gas-phase protolysis TaH2(CH3O)Cp2 + CH3OH → TaH(CH3O)2Cp2 + H2 by transition-state theory with Eckart tunneling on PBE0-D3(BJ)//ωB97X-D3(BJ) (remark: the same calculation in ωB97M-V missed its lab check on rates; part of the path wasn't followed, so the barrier may be higher) => log10 of the rate constant in cm³ molecule⁻¹ s⁻¹ (100 °C, high-pressure limit) -26.3, log10 of the rate constant in cm³ molecule⁻¹ s⁻¹ (200 °C, high-pressure limit) -23.8, log10 of the rate constant in cm³ molecule⁻¹ s⁻¹ (300 °C, high-pressure limit) -22.1, log10 of the rate constant in cm³ molecule⁻¹ s⁻¹ (400 °C, high-pressure limit) -20.9
BN (F-43m), O on N's site next to a vacancy of B, charge -1, spin 1/2, about Cs symmetry, nucleus: B with 4 N at 1.52 to 1.59 Å, 1.52 Å from the atom with the most spin, mean of 2 alike by PBEsol on HSE06 geometries => isotropic ¹¹B hyperfine coupling a -10.2 MHz, axial ¹¹B hyperfine coupling b (A∥ = a + 2b) 2.14 MHz, quadrupole coupling eQVzz/h of ¹¹B -0.60 MHz, net spin on the atom (in its Voronoi cell) 0.001 electrons
borosilicate glass with four B to 15 Si (modelled as Si30B8O72), one CO2 molecule by r2SCAN on r2SCAN+rVV10 geometries (remark: not checked against measurements; the glass is a bond-switching model) => barrier to permeation (highest point of the easiest path through the glass, relative to the free gas, median over 5 cells) 1.06 eV
the gas-phase protolysis GaF3 + CH3C(O)OH → Ga(CH3C(O)O)F2 + HF by ωB97X-D3(BJ) => Ga-F distance (reacting bond in the first reactant) 1.73 Å, Ga-F Mayer bond order (reacting bond in the first reactant) 1.06, Hirshfeld charge on the Ga in the first reactant 0.83 e, H-O distance (reacting bond in the second reactant) 0.97 Å, H-O Mayer bond order (reacting bond in the second reactant) 0.95
surface-hydroxylated m-ZrO2(-111) (4.5 OH_br/nm²), Si atom (bonded to H and 3 N) of intact adsorbed SiH(NMe2)3, adsorbed at a surface density of 0.75 × 10¹⁴ per cm² by PBEsol ΔSCF on r2SCAN+rVV10 geometries (remark: its lab check passed, but had no case like this; a bond of the surface opens) => core-level Si 2p3/2 binding energy (from the vacuum level of the adsorbate-free surface, calibrated to one measured line) 106.33 eV
periclase (MgO), Pb dopant on a Mg site, q = +2, without phonon-carrier scattering by r2SCAN + T-matrix and Boltzmann transport (remark: this method missed its lab check on dopants that give free carriers; the defect's scattering is probably a little low) => lattice thermal conductivity at 300 K (1e17 defects/cm³) 53.7 W/(m K), lattice thermal conductivity at 300 K (1e18 defects/cm³) 53.2 W/(m K), lattice thermal conductivity at 300 K (1e19 defects/cm³) 49.6 W/(m K), lattice thermal conductivity at 300 K (1e20 defects/cm³) 34.2 W/(m K), lattice thermal conductivity at 300 K (1e21 defects/cm³) 12.2 W/(m K)
hydroxylated anatase TiO2 (001) facet with 4.7 singly coordinated OH groups per nm², surface Ti atom (bonded to 5 O, and to N of the adsorbate; 1.5 Å below the adsorbate-free surface's top heavy atom) beside intact adsorbed pyridine, adsorbed at a surface density of 0.78 × 10¹⁴ per cm² by HSE06 ΔSCF on r2SCAN+rVV10 geometries (remark: the real surface's full reconstruction is left out; its calibration, in a metal, may not carry over; less sure for a transition metal in a compound) => core-level Ti 2p3/2 binding energy (from the vacuum level of the adsorbate-free surface, calibrated to one measured line) 463.70 eV
C1 W2 (P-31m), Mn dopant on a W site, element-rich limits at μ_i = μ_i(pure element) or where a vacancy formation energy reaches zero, other compounds neglected by RPBE on r2SCAN geometries (remark: not checked against measurements) => solution energy (W-rich, Mn from bulk Mn) -0.05 eV, solution energy (C-rich, Mn from bulk Mn) -0.10 eV
O + Pt(CH3)2(CO)2 → OH + Pt(CH2)(CH3)(CO)2 (abstraction, gas phase) by ωB97M-V//ωB97X-D3(BJ) (remark: this method missed its lab check on transition metals' reaction enthalpies) => reaction enthalpy at 298 K -21.0 kJ/mol, Gibbs energy of reaction at 100 °C and 1 bar -29.4 kJ/mol, Gibbs energy of reaction at 200 °C and 1 bar -32.2 kJ/mol, Gibbs energy of reaction at 300 °C and 1 bar -35.1 kJ/mol, Gibbs energy of reaction at 400 °C and 1 bar -38.2 kJ/mol
amorphous HfO2 surface with OH at an areal density of 6.7 nm⁻², Hf atom (in C4H12HfN2; bonded to 2 N, and to 4 O of the surface) of the adsorbed product of the step O-H* + O-Hf(NMe2)3* → (O)2Hf(NMe2)2* + HNMe2 (earlier: Hf(NMe2)4 binds at O-H and loses NMe2 as HNMe2), adsorbed at a surface density of 0.84 × 10¹⁴ per cm² by HSE06 ΔSCF on r2SCAN+rVV10 geometries (remark: its lab check passed, but had no case like this; one small patch, and a learned potential made the glass; its calibration, in a metal, may not carry over; the product may have lower forms; less sure for a transition metal in a compound) => core-level Hf 4f7/2 binding energy (from the vacuum level of the adsorbate-free surface, calibrated to one measured line) 20.23 eV
zinc blende GaAs (F-43m), Ga on the As site next to an O dopant on an As site, charge 0, spin 1/2, about C1 symmetry, nucleus: As with 4 Ga at 2.44 to 2.60 Å, 3.8 Å from the atom with the most spin by HSE06 (remark: the isotropic part lacks core polarization; in a test radical the isotropic part was over 25% off the all-electron value) => principal ⁷⁵As hyperfine value (smallest in size) 36.0 MHz, principal ⁷⁵As hyperfine value (middle in size) 37.5 MHz, principal ⁷⁵As hyperfine value (largest in size) 63.4 MHz
beta-Si3N4 (P63/m), Al on Si's site next to B on Si's site, charge -1, spin 1/2, about Cs symmetry, nucleus: Si with 4 N at 1.73 to 1.74 Å, 3.39 Å from the atom with the most spin, mean of 2 alike by DD-PBE0 on HSE06 geometries => net spin on the atom (in its Voronoi cell) 0.000 electrons
amorphous HfO2 on amorphous SiO2, O atom (bonded to 3 Hf at 2.01 to 2.10 Å; 3.1 Å from the defect's centre; 2.7 Å into the amorphous HfO2 from the interface) at an O vacancy with added 2 H (charge -2; 1.1 Å into the amorphous HfO2 from the interface) in a stack by r2SCAN ΔSCF on HSE06 geometries (remark: atoms' shifts narrowly missed their lab check; one small model of the interface) => core-level O 1s binding-energy shift (relative to the mean line inside the amorphous HfO2 without the defect) -0.62 eV
amorphous InZnO_x (In/Zn = 1/2), O atom (bonded to 1 In and 3 Zn; 2.83 Å from the defect) at an O vacancy holding two H (charge 0; as two H on metals; the missing O was bonded to 1 In and 3 Zn; nearest metals Zn at 1.9 Å, Zn at 2.0 Å, In at 2.1 Å, Zn at 2.7 Å and Zn at 2.9 Å) by HSE06 on r2SCAN geometries (remark: such values missed their lab check; a learned potential made the glass) => quadrupole coupling C_Q of ¹⁷O -1.85 MHz
third transition state in the aqueous cleavage of the Si-O bond of Si(OH)F2-OSiH3 (a cluster model of SiO2) by acid hydrolysis with H3O⁺, 6 further explicit waters, etchant at 1 mol/L, associative path; at this point: H transfer by ωB97M-V/SMD//B3LYP-D4 => Si-O Wiberg bond order (bond to the leaving group) 0.44, intrinsic atomic orbital charge on the central Si 1.96 e, intrinsic atomic orbital charge on the leaving O -0.93 e
near-interface N dangling bond with mixed back bonds (two Al, one Ga) for Si3N4 on polar-oriented Al0.25Ga0.75N, 0.8 Å into the Al0.25Ga0.75N from interface 2, the N face, (000-1), of Al0.25Ga0.75N against Si3N4, total charge 0, reaction: N-H → bare N + H on a nearby anion by HISS + transition-state theory with a kT/h prefactor (remark: one path at one site in one model; not checked against measurements) => log10 of the zero-point-corrected forward rate per second (at 125 °C) 1.2, log10 of the zero-point-corrected forward rate per second (at 400 °C) 6.2, log10 of the zero-point-corrected reverse rate per second (at 125 °C) 2.1, log10 of the zero-point-corrected reverse rate per second (at 400 °C) 6.8
polar orthorhombic Hf0.5Zr0.5O2 (space group Pca2_1) with 6.25% of the cations replaced by Al and 6.25% by P, relaxed lattice parameters and positions (zero stress), one Hf14Zr14Al2P2O64 SQS, no configurational averaging by LDA (remark: not checked against measurements) => lattice constant a 5.200 Å, lattice constant b 4.962 Å, lattice constant c 5.025 Å
the aqueous cleavage of the Si-O bond of Si(CH2Cl)(CH3)2-OSiH3 (a cluster model of a silylated oxide or low-k film) by H3PO4, 3 further explicit waters, etchant at 1 mol/L, direct path with no adduct by PBE0-D3(BJ)/SMD//B3LYP-D4 (remark: this method missed its lab check; the change with temperature is unreliable) => log10 of the Eyring rate per bond in s⁻¹ (80 °C, 1 mol/L of etchant) -4.1, log10 of the Eyring rate per bond in s⁻¹ (160 °C, 1 mol/L of etchant) -2.9
gaseous MnO2Cl, name: chlorodioxomanganese by binary-encounter-Bethe (BEB) theory on G0W0 levels//ωB97X-D3(BJ) (remark: not checked against measurements; a ground state's spin is unsure) => peak total electron-impact ionization cross section 9.26 Å², electron energy at the peak of the ionization cross section 91 eV
interstitial oxygen near the interface between amorphous HfO2 and the underlying amorphous InGaZnO4, 0.8 Å into the amorphous InGaZnO4 from interface 2, bonded to 1 Hf + 1 In + 1 O at charge +1, bonded to 1 Ga + 2 Hf at charge -2, Fermi level at the VBM of amorphous InGaZnO4, against O2 molecules by r2SCAN (remark: one site in one model; not checked against measurements) => formation energy (charge +1) -0.65 eV, formation energy (charge 0) 0.07 eV
Al1 Sb1 (F-43m), Er dopant on an Al site by DD-RSH-CAM (remark: this charge state isn't settled) => distance from the Er atom to its nearest neighbour, Sb (charge +2) 3.01 Å, displacement of the Er atom from the lattice site (charge +2) 1.17 Å, distance from the Er atom to its nearest neighbour, Sb (charge +1) 2.94 Å, displacement of the Er atom from the lattice site (charge +1) 0.69 Å
amorphous LaAlO3, reaction Al-O + H2 → Al-H + H-O of one molecule with one Al-O bond, at one 1.76 Å bond picked for a low transition state, with the attacked Al bonded to 4 O, and the leaving O to 1 Al and 3 La at angles of 84°, 123° and 131° to the bond, at the transition state by r2SCAN+rVV10 (remark: a learned potential made the glass; other bonds change too; the attacked bond doesn't fully break; a higher saddle may lie on the way) => imaginary wavenumber with the rest of the glass held still 306 cm-1, distance from the attacked Al to the leaving O 1.81 Å, distance from the attacked Al to the molecule's attacking H 2.28 Å, distance from the molecule's attacking H to the transferred H 1.10 Å, distance from the leaving O to the transferred H 1.16 Å
Pd1 Si1 (Pnma), cleavage along the (100) plane, MnP type, b < a < c, corrugated cleavage with the two halves interlocking by 0.03 Å, Pd-terminated on both sides by PBEsol on rescaled r2SCAN geometries (remark: not checked against measurements) => relaxed work of separation (both faces together, in the 1×1 cell) 3.46 J/m²
HBr/SiO2(0001) (α-quartz, 2.8 molecules nm⁻² adsorbed on the clean siloxane-bridged surface), 1.44 nm² supercell by r2SCAN+rVV10 (remark: a rebuilt layer, which a real surface needn't reach) => shift of the vacuum level from the unmodified surface (against the potential deep in the slab) -0.31 eV
reaction Ru(CH2CHCH2)2(cod)* → Ru(CH2CHCH2)(cod)* + CH2CHCH2* on Ru(0001) precovered with 10.1 H per nm², 1.59 nm² cell, cod: 1,5-cyclooctadiene by rev-vdW-DF2 (remark: this method missed its lab check on clean surfaces' barriers; the search may have missed a lower arrangement of the layer) => activation barrier from the adsorbed reactant 0.66 eV
amorphous In-Ga-Zn oxide (In:Ga:Zn = 10:1:1), O atom (bonded to 3 In; 3.98 Å from the defect) at an O vacancy holding one H (charge +1; as H on metal; the missing O was bonded to 3 In and 1 Zn; nearest metals In at 2.2 Å, In at 2.3 Å, Zn at 2.7 Å, In at 2.7 Å and Zn at 3.6 Å) by HSE06 on r2SCAN geometries (remark: such values missed their lab check; a learned potential made the glass) => quadrupole coupling C_Q of ¹⁷O 4.93 MHz
reaction Ir(MeCp)(cod)* → Ir(cod)* + (MeCp)* on Ir(211) precovered with 1.1 (MeCp) per nm², 1.82 nm² cell, cod: 1,5-cyclooctadiene by harmonic transition-state theory on optB88-vdW//rev-vdW-DF2 (remark: the same calculation in rev-vdW-DF2 missed its lab check on clean surfaces' barriers; an adsorbate's ring lies on the surface, and has nearly left its metal; may be too fast, as any rise to the separated fragments isn't counted) => log10 of the forward rate constant in s⁻¹ (200 °C) 10.2, log10 of the forward rate constant in s⁻¹ (300 °C) 10.6, log10 of the forward rate constant in s⁻¹ (400 °C) 11.0
amorphous GaZnO_x (Ga/Zn = 1/1), O atom (of a hydroxyl; neighbours Zn at 1.89 Å (which has 2 O), Zn at 1.97 Å (4 O); H at 0.984 Å; 0.98 Å from the defect) at interstitial H (charge -1; as a hydroxyl; nearest metals Zn at 2.3 Å, Zn at 2.4 Å, Ga at 2.6 Å, Zn at 2.9 Å and Ga at 2.9 Å) by r2SCAN ΔSCF (remark: a learned potential made the glass; metals trap two of the electrons; includes a lasting rearrangement of the glass; without the cell's charged background, about 0.2 eV higher per unit of positive charge) => core-level O 1s binding-energy shift (relative to its element's mean in the defect-free film) 0.84 eV
the gas-phase oxidative addition Ni(PF3)3 + CH3CH2I → Ni(C2H5)I(PF3)3 by PBE0-D3(BJ)//ωB97X-D3(BJ) (remark: the same calculation in ωB97M-V missed its lab check on transition metals' reaction enthalpies; the path may end in a higher isomer of the product) => reaction enthalpy at 298 K -53.9 kJ/mol
BP (F-43m), in tension along [110], other stresses relaxed by HSE06 on r2SCAN geometries (remark: past the first instability in r2SCAN; on a coarse k-mesh that may miss the band edges) => band gap (at r2SCAN's highest stress) 0.00 eV
CH3 on the Al-terminated (110) surface of D0₂₃ ZrAl3 by RPBE//rev-vdW-DF2 (remark: the same calculation in rev-vdW-DF2 missed its lab check on binding energies) => harmonic free energy of adsorption at 10 Pa (200 °C) -0.69 eV, harmonic free energy of adsorption at 10 Pa (300 °C) -0.46 eV, harmonic free energy of adsorption at 10 Pa (400 °C) -0.25 eV
beta-Ga2O3 (C2/m), Fe dopant on a Ga site next to a Li interstitial defect, charge +1, spin 5/2, on the Ga site with 6 O at a mean 2.00 Å, about C1 symmetry, nucleus: Ga with 4 O at 1.83 to 1.86 Å, 3.3 Å from the atom with the most spin by PBEsol on HSE06 geometries => quadrupole coupling eQVzz/h of ⁶⁹Ga 13.0 MHz, net spin on the atom (in its Voronoi cell) 0.010 electrons